DFT results

| Crystal | Symmetry | Method | Result | experiment |
|---|---|---|---|---|
| LiTi<sub>2</sub>N<sub>3</sub> | Immm | r²SCAN | density 4.31 g/cm³; cohesive energy 5.83 eV/atom | - |
| NbSbO4 | Cc | r²SCAN | density 5.62 g/cm³; energy above competing phases 5 meV/atom; cohesive energy 5.69 eV/atom | NbSbO4 (stibiocolumbite, Pna21): density = 5.68 g/cm³ (calculated from unit cell, X-ray) |
| Ag3AuBr4 | Pm-3m | r²SCAN+rVV10 | density 7.43 g/cm³; energy above competing phases 89 meV/atom; cohesive energy 2.68 eV/atom | - |
| Cs2Na2HgSe2 | P3m1 | r²SCAN | density 3.93 g/cm³; energy above competing phases 155 meV/atom; cohesive energy 2.27 eV/atom | - |
| ThCo2Ir3 | P6/mmm | r²SCAN | density 15.74 g/cm³; energy above competing phases 88 meV/atom; cohesive energy 6.52 eV/atom; states at Fermi level 0.89 per eV per atom | - |
| CdNi₃S₂Tl | R3̄m | GGA-PBEsol | density 8.22 g/cm³; states at Fermi level 0.56 per eV per atom | - |
| NiAs-type scandium monotelluride | - | r²SCAN+rVV10 | density 5.66 g/cm³; energy above competing phases -16 meV/atom; cohesive energy 4.72 eV/atom; states at Fermi level 0.68 per eV per atom | density = 5.65 g/cm³ (hexagonal, 298 K) |
| cesium magnesium chloride | P6<sub>3</sub>/mmc | r²SCAN+rVV10 | density 3.19 g/cm³; energy above competing phases -26 meV/atom; cohesive energy 3.66 eV/atom | density = 3.07 g/cm³ (hexagonal, CsNiCl3 type, single crystal, directly measured density) |
| Na<sub>2</sub>RhGaH<sub>6</sub> | Fm-3m | r²SCAN | density 3.79 g/cm³; energy above competing phases 103 meV/atom; cohesive energy 2.68 eV/atom; states at Fermi level 0.03 per eV per atom | - |
| strontium monofluorophosphate | P2<sub>1</sub>/c | r²SCAN | density 3.74 g/cm³; energy above competing phases 27 meV/atom; cohesive energy 5.51 eV/atom | - |
| BaGe(BO<sub>3</sub>)<sub>2</sub> | R-3 | r²SCAN | density 4.63 g/cm³; energy above competing phases 30 meV/atom; cohesive energy 6.11 eV/atom | - |
| CaGeF | R-3m | r²SCAN | density 3.92 g/cm³; cohesive energy 4.65 eV/atom | - |
| NaRaCoH<sub>6</sub> | F-43m | r²SCAN | density 4.45 g/cm³; energy above competing phases -9 meV/atom; cohesive energy 2.77 eV/atom | - |
| LiZn<sub>2</sub>Ge | Fm-3m | r²SCAN | density 5.64 g/cm³; energy above competing phases 216 meV/atom; cohesive energy 2.09 eV/atom; states at Fermi level 0.37 per eV per atom | - |
| RbKO | P4/nmm | r²SCAN | density 3.51 g/cm³; cohesive energy 2.57 eV/atom | - |
| SrAl<sub>2</sub>H<sub>2</sub> | P-3m1 | GGA-PBEsol | density 2.99 g/cm³; states at Fermi level 0.06 per eV per atom | - |